| compound | space group | case | method | volume per atom [A^3/atom] |
|---|---|---|---|---|
| AgYSSe | Cmm2, #35 | +1.5% uniaxial strain along [010] | DFT (r2SCAN) | 23.3 |